Computed values

According to r2SCAN, SmNiAs (space group P-6m2) has a L* value of 66, a redness (a*) of 10, a b* (CIELAB color) of 12 and a chroma (C*_ab) of 15.

At the r2SCAN+SOC level, LiYSc4S8 (space group R3m) shows a Δ_SO of 0.082 eV, an energy separation of the spin-split valence bands of 0.00 meV and a magnitude of the conduction-band spin splitting of 0.00 meV.

At the r2SCAN level, monoclinic NaAu(NO3)4 (space group No. 14) shows an electric field gradient V_zz at Na of 0.94 ×10²¹ V/m², an electric field gradient asymmetry η at the sodium nucleus of 0.71, a magnitude of the Na quadrupole coupling constant of 2.37 MHz and a maximum sodium nuclear quadrupole resonance (NQR) frequency of 1.28 MHz.

At the r2SCAN level, tetragonal Sc5Co2Ag (space group No. 140) shows a formation energy of -0.18 eV atom⁻¹.

According to r2SCAN+rVV10, Fr2LiBiBr6 (space group Fm-3m) has a maximum bromine nuclear quadrupole resonance (NQR) frequency of 87.1 MHz.

According to r2SCAN, monoclinic Y2Cu3Al9 (space group No. 15) has a DOS at E_F of 0.34 per eV per atom.

According to r2SCAN, monoclinic K2GaF5 (space group No. 12) has a m_h* along b of 3.1 m₀ and a m_h at 12° to the (001) plane normal of 42 m₀.

According to r2SCAN, tetragonal Zn2GaAl (space group No. 123) has an imaginary part of the dielectric constant due to interband transitions at 3 eV of 9.0 and an imaginary part of the dielectric constant due to interband transitions at 5 eV of 1.3.

At the r2SCAN+U level, NiAl2O4 (space group Imma) shows a conduction-band effective mass of 5.00 m₀.

According to r2SCAN, hexagonal MgAu5 (space group No. 189) has an unscreened Drude plasma energy of 7.60 eV, a minimum unscreened ħω_p over polarizations of 7.30 eV, a −ε_1/ε_2 at 633 nm of 2.5, an absorptance averaged over the solar spectrum in the opaque limit of 21 %, a daylight transmittance of a 10 nm film of 46 % and a bandwidth of hyperbolic dispersion of 0.00 eV.

According to r2SCAN, Y2ScGe2 (space group Immm) has a ⟨V_Bader⟩(Y) of 18.3 Å^3, a ⟨V_Bader⟩(Sc) of 16.9 Å^3 and a ⟨V_Bader⟩(Ge) of 31.2 Å^3.

At the r2SCAN+rVV10 level, orthorhombic RbTl2AuO2 (space group No. 58) shows a rubidium 4p occupation number per atom of 5.9, a Rb 4p-band center vs. VBM (occupied states) of -10.36 eV, a thallium 6s occupation number per atom of 1.6, a Tl 6s-band center vs. VBM (occupied states) of -4.38 eV, a thallium 6p occupation number per atom of 1.0 and a Tl 6p-band center vs. VBM (occupied states) of -2.76 eV.

According to r2SCAN, monoclinic Sc8RuCu2 (space group No. 12) has an optical reflectivity R at 450 nm of 48 %, an optical reflectivity R at 550 nm of 49 %, an optical reflectivity R at 633 nm of 52 % and an optical reflectivity R at 650 nm of 51 %.

According to r2SCAN, Zr3Ti4 (space group P63/m) has a shortest Ti–Ti distance of 2.89 Å and a d_NN(Zr–Ti) of 2.98 Å.

According to r2SCAN+U+rVV10 shifted to the HSE06 gap, trigonal KSrMoCl6 (space group No. 163) has a direct absorption onset at α = 1 μm⁻¹ of 4.21 eV, a calculated absorption onset relative to the band gap of 0.39 eV, a direct absorption onset at α = 10 μm⁻¹ of 5.49 eV, an optical absorption coefficient for vertical transitions at a wavelength of 589 nm of 0.00 per μm and a theoretical maximum power conversion efficiency of a 0.5 μm thick solar cell from direct absorption of 0.0 %.

According to r2SCAN, trigonal NbFe8Al3 (space group No. 156) (remark: metallic, and in good metals electrons carry most of the heat) has a B/G ratio of 1.78, a longitudinal acoustic velocity of 6.01 km/s, a shear sound velocity of 3.40 km/s, a mean sound velocity v_m of 3.78 km/s, a Debye temperature T_D of 480 K and a minimum phonon thermal conductivity of 1.3 W/m-K.

At the r2SCAN+rVV10 level, 1T-TiSeS shows a N_3d(E_F) of Ti in states/(eV·Ti atom) of 0.22, a N_4p(E_F) of Se in states/(eV·Se atom) of 0.045 and a N_3p(E_F) of S in states/(eV·S atom) of 0.049.

At the r2SCAN level, orthorhombic Y5ScRh6 (space group No. 65) shows an electric field gradient V_zz at Sc of 0.15 ×10²¹ V/m², an electric field gradient asymmetry η at the scandium nucleus of 0.47, a magnitude of the Sc quadrupole coupling constant of 0.797 MHz and a maximum scandium nuclear quadrupole resonance (NQR) frequency of 0.167 MHz.

At the r2SCAN level, Nb6Cr5Mn (space group Immm) shows a ⟨V_Bader⟩(Nb) of 15.6 Å^3, a ⟨V_Bader⟩(Cr) of 13.9 Å^3 and a ⟨V_Bader⟩(Mn) of 14.9 Å^3.

According to r2SCAN, rhombohedral Ir2AgSn4 (space group No. 166) has an electric field gradient V_zz at Ag of -14.6 ×10²¹ V/m² and an electric field gradient asymmetry η at the silver nucleus of 0.00.

According to r2SCAN+SOC, monoclinic Ga2S3 (space group Cc) has a r2SCAN gap with SOC of 2.46 eV. In experiments on it, the band gap is 3.2 eV.

According to r2SCAN+U, Ba5Y8Co4O21 (space group I4/m) has a conduction-band effective mass of 1.70 m₀.

According to r2SCAN, rhombohedral Ca3Pd8Bi (space group No. 160) has an imaginary part of the dielectric constant due to interband transitions at 0.5 eV of 75, an imaginary part of the dielectric constant due to interband transitions at 0.75 eV of 47, an imaginary part of the dielectric constant due to interband transitions at 1 eV of 31, an imaginary part of the dielectric constant due to interband transitions at 1.25 eV of 25, an imaginary part of the dielectric constant due to interband transitions at 1.5 eV of 27 and an imaginary part of the dielectric constant due to interband transitions at 2 eV of 18.

According to r2SCAN+U, tetragonal Mg2NiF6 (space group No. 136) has an electron density-of-states effective mass of 47 m₀, a 300 K effective density of conduction-band states N_C of 8e+21 cm^-3, a CB1–CB2 separation within the CBM spin channel of 0.00 eV, a hole DOS mass m_dh of 33 m₀, a valence band effective density of states N_v at 300 K of 4.8e+21 cm^-3 and a separation of the two highest valence bands in the VBM spin channel of 0.00 eV.